First-principles data

* a-In–Ga–Zn–O with cation ratio In:Ga:Zn = 1:1:2, O atom (bonded to 1 Ga and 2 Zn; 4.00 Å from the defect) at an O vacancy holding two H (charge 0; as two H on metals; the missing O was bonded to 1 Ga and 2 Zn; nearest metals Ga at 1.9 Å, Zn at 1.9 Å, Zn at 2.1 Å, Zn at 3.1 Å and Ga at 3.3 Å): HSE06 on r2SCAN geometries (remark: such values missed their lab check; a learned potential made the glass) quadrupole coupling C_Q of ¹⁷O 4.18 MHz
* cluster of 6 Fe atoms on the bare AlN(101̄0) surface, adsorbed without reacting with the surface: r2SCAN+rVV10 (remark: this method missed its lab check; a larger cell may hold a lower, longer shape; the flat form isn't level) energy of the heaped or upright form less the flat-lying form 0.22 eV
* (001)-oriented monoclinic HfO₂ on amorphous SiO₂, O atom (bonded to 1 H at 0.97 Å and 2 Si at 1.71 to 1.76 Å; bonded to the added H; 2.4 Å into the amorphous SiO2 from the interface) at interstitial H (charge +1; 3.3 Å into the amorphous SiO2 from the interface) in a stack: PBEsol ΔSCF on HSE06 geometries (remark: atoms' shifts narrowly missed their lab check; one small model of the interface; includes this model's interface dipole) core-level O 1s binding-energy shift (relative to the mean line inside the monoclinic HfO2 without the defect) 5.31 eV, initial-state part of the O 1s shift (relative to the mean line inside the monoclinic HfO2 without the defect) 3.41 eV, final-state (screening) part of the O 1s shift (relative to the mean line inside the monoclinic HfO2 without the defect) 1.90 eV
* gas-phase formation of HfBrI₃ and HI from HfI₄ and HBr by protonolysis: ωB97X-D3(BJ) Hf-Br distance (new bond in the first product) 2.45 Å, Hf-Br Mayer bond order (new bond in the first product) 1.19, Hirshfeld charge on the Hf in the first product 0.42 e, H-I distance (new bond in the second product) 1.61 Å, H-I Mayer bond order (new bond in the second product) 0.99
* GaAs in F-43m, interstitial O at the Ga core of the Lomer edge dislocation, Burgers vector 1/2⟨110⟩, line along ⟨110⟩, glide plane (001), core structure: 5/7 ring, one defect per 16.0 Å of line: r2SCAN (remark: this method missed its lab check in Si; may be much too strong, as the cell's other dislocations add to the shear; the clean dislocation would itself be charged; the crystal between the cell's cores is strongly sheared) binding energy to the dislocation (positive if they attract, charge 0) 1.63 eV
* interstitially incorporated Nb in amorphous Ti₃₇Al₂₇C₃₆, largest-void insertion with ionic relaxation, mean of the per-site values: RPBE on r2SCAN geometries (remark: not checked against measurements; a learned potential made the glass; an estimate, as the glass settled further at some sites) solution energy (against bulk Nb) 0.14 eV
* amorphous In-Ga mixed oxide with a molar In-to-Ga ratio of 1:2, O atom (bonded to 1 In and 2 Ga; 2.77 Å from the defect) at an O vacancy holding one H (charge +1; as H on metal; the missing O was bonded to 1 In and 2 Ga; nearest metals Ga at 1.7 Å, In at 2.2 Å, Ga at 2.4 Å, In at 3.2 Å and Ga at 3.6 Å): LAK on r2SCAN geometries (remark: such values missed their lab check; a learned potential made the glass) quadrupole coupling C_Q of ¹⁷O 5.06 MHz
* reaction Ti(N(CH3)2)3* → Ti(N(CH3)2)2* + N(CH3)2* on Si/Ti-terminated C54-TiSi2(131) (axes a < b < c): RPBE//rev-vdW-DF2 activation barrier from the adsorbed reactant 1.05 eV
* reaction Mo(CH2CHCH2)Cp(CO)2* + O* → Mo(CH2CHCH2)(CO)2* + cyclo[CH(O)CHCHCHCH]* on Mo(321) precovered with 10.8 O per nm², A = 1.67 nm²: optB88-vdW//rev-vdW-DF2 (remark: the same calculation in rev-vdW-DF2 missed its lab check on clean surfaces' barriers; the barrier may be far too high, as the path may not begin at the reactant's lowest pose; the clean surface was searched harder than the layer; only an estimate, as no saddle converged; it binds differently on the clean surface; the clean surface's cell may differ in width; the clean surface's value is doubtful) energy of the transition state less that on the clean surface, both relative to the gas 5.62 eV
* third TS in the oxidation of the In-P linkage of In(OH)₂(H₂O)-PH₂ (cluster model of InP) by H₂O₂ in water, 4 further explicit waters, etchant at 1 mol/L, multistep oxidation; at this point: In-P breaks: ωB97M-V/SMD//B3LYP-D4 In-P Wiberg bond order (bond to the leaving group) 0.16, intrinsic atomic orbital charge on the central In 1.53 e, intrinsic atomic orbital charge on the leaving P 0.58 e
* interstitial O near the interface of amorphous HfO2 on amorphous In2O3, 1.1 Å into the amorphous In2O3 from interface 2, bonded to 2 In + 1 O at charge +2, bonded to 1 Hf + 3 In at charge -2: HSE06 (remark: one site in one model; a metastable level; the glass itself may hold the carrier; includes a wider rearrangement of the stack; the defect moves or rebonds away from this site; not converged with the cell's size; its depth differs with its charge; this method missed its lab check; includes rebonding) vertical level above valence band of amorphous In2O3 (charge +1 to 0) 3.08 eV, relaxation energy after the vertical transition (charge +1 to 0) 2.40 eV, mass-weighted displacement ΔQ between the charge states (+1/0) 39.9 amu^½ Å
* regular Si-Si bond with added NH near the interface of SiO2 on relaxed Si0.25Ge0.75(001), Si₀.₂₅Ge₀.₇₅ side of interface 2, d = 0.7 Å: r2SCAN (remark: one site in one model; one charge is only metastable; a lower structure may be missing; its rebonding leaves an atom further out short of a bond; the same calculation in HSE06 missed its lab check) transition level above valence band of Si0.25Ge0.75 (0/-1) 1.92 eV, transition level above valence band of Si0.25Ge0.75 (0/-2) 1.30 eV, transition level above valence band of Si0.25Ge0.75 (-1/-2) 0.69 eV
* ordered Hf₀.₅Zr₀.₅O₂ in Pc, (La_Hf + W_Hf) complex, polar orthorhombic phase, Hf and Zr in alternate (001) planes, charge -2, spin 3/2, about C1 symmetry, nucleus: O with 1 Hf at 2.01 Å and 2 Zr at 2.02 to 2.15 Å, 2.91 Å from the atom with the most spin: HSE06 principal ¹⁷O hyperfine value (smallest in size) -6.00 MHz, principal ¹⁷O hyperfine value (middle in size) -6.02 MHz, principal ¹⁷O hyperfine value (largest in size) -8.33 MHz, core-polarization part of the isotropic ¹⁷O hyperfine coupling 0.29 MHz
* the transition state of the gas-phase silylation MoOF4 + Si2Cl6 → MoO(SiCl3)F3 + SiCl3F, singlet path: ωB97X-D3(BJ) Mo-F distance (breaking bond) 2.21 Å, Mo-F Mayer bond order (breaking bond) 0.26, Si-Si distance (breaking bond) 2.63 Å, Si-Si Mayer bond order (breaking bond) 0.56, Mo-Si distance (forming bond) 3.13 Å, Mo-Si Mayer bond order (forming bond) 0.27
* gallium mononitride (GaN), (Ca_Ga + P_N) complex, total spin moment of 1 μB in the +2 charge state and 0 μB in the +1 charge state, with a metastable structure in the +2 charge state: DD-r2SCAN (remark: it has rearranged away from the named sites; one charge is never the lowest (negative U)) mass-weighted displacement ΔQ between the charge states (+2/+1) 2.19 amu^½ Å, largest displacement of an atom between the charge states (+2/+1) 0.18 Å
* elementary step cyclo[C(CH₂)CHCHCHCH]* + O* -> cyclo[C(CH)CHCHCHCH]* + OH* on the Ir(100) surface: harmonic transition-state theory on RPBE//rev-vdW-DF2 log10 of the forward rate constant in s⁻¹ (200 °C, per site at unit coverages) -0.1, log10 of the forward rate constant in s⁻¹ (300 °C, per site at unit coverages) 2.1, log10 of the forward rate constant in s⁻¹ (400 °C, per site at unit coverages) 3.7, log10 of the backward rate constant in s⁻¹ (300 °C, per site at unit coverages) 3.5
* distorted cubic TaN(100) without adsorbates, C atom (bonded to H and 2 C, and to Ta of the surface; one of 2 alike) of intact adsorbed thiophene, adsorbed at a surface density of 0.65 × 10¹⁴ per cm²: r2SCAN ΔSCF on r2SCAN+rVV10 geometries (remark: its lab check passed, but had no case like this; the thin slab distorts; the surface is metastable, as it has a lower form; the slab is probably too thin, so it may be 0.4 eV off) core-level C 1s binding energy (from the Fermi level, calibrated to one measured line) 284.81 eV
* lone Rh adatom on an octahedrally coordinated (1T) PtSe₂ monolayer: PBEsol (remark: the same calculation in r2SCAN+rVV10 missed its lab check on metal adatoms) adsorption energy from the free atom (negative if bound) -3.863 eV
* diamond (carbon), (Be_C + Be_C) complex, lowest formation energy configuration for each q: r2SCAN relaxation volume (charge 0) 6.3 Å³, slope of the formation energy with tensile biaxial strain in the (001) plane (charge 0) -316 meV/%, slope of the formation energy with tensile strain under uniaxial stress along [110] (charge 0, minimum over orientations) -236 meV/%, slope of the formation energy with tensile strain under uniaxial stress along [110] (charge 0, maximum over orientations) -76 meV/%
* S substituting for Al at the Σ3 (112)[1-10] symmetric tilt grain boundary in L12 Al3Sc, 0.61 solute atoms per nm²: PBEsol (remark: not checked against measurements) segregation energy from the same sort of site in bulk Al3Sc (negative if bound) (most stable site) -1.39 eV
* polar orthorhombic (Pca21) HfO2 with Y on 6.25% of the cation sites and compensating vacancies on 1.56% of the O sites, (111) film at +2% biaxial strain, one quasi-random Hf30Y2O63 cell, uniform polarization reversal through the tetragonal structure: r2SCAN (remark: not checked against measurements; the tetragonal structure is distorted) switching barrier 45.3 meV per formula unit, energy of the reversed state relative to the start, with the dopants left in place 14.0 meV per formula unit, spontaneous polarization (half the charge switched along c) 41.6 μC/cm²
* amorphous Ga-Zn oxide (Ga:Zn = 1:1), Zn atom (bonded to 4 O; 3.61 Å from the defect) at an O vacancy (charge 0; the missing O was bonded to 1 Ga and 2 Zn; nearest metals Ga at 1.5 Å, Zn at 1.6 Å, Zn at 1.7 Å, Zn at 3.5 Å and Zn at 3.6 Å): LAK on r2SCAN geometries (remark: such values missed their lab check; a learned potential made the glass) quadrupole coupling C_Q of ⁶⁷Zn 23.9 MHz
* bixbyite diindium trioxide in Ia3̄, (Zr_In + Oᵢ) complex, charge -1, on the In site with 6 O at 2.13 to 2.23 Å, atom: Zr with 7 O at 2.02 to 2.37 Å, part of the defect: HSE06 ΔSCF on r2SCAN geometries (remark: such values missed their lab check, which had only other elements) core-level Zr 3d binding-energy shift (relative to Zr on In's site at charge +1) -1.14 eV
* monoclinic zirconium(IV) oxide in P2₁/c, La_Zr center, total spin moment of 1 μB in the 0 charge state and 0 μB in the -1 charge state: HSE06 (remark: the same atoms are lower as another defect; from an extrapolated curve; such barriers missed their lab check, and real ones can be far lower) Marcus capture barrier (electron capture at charge 0) 1.87 eV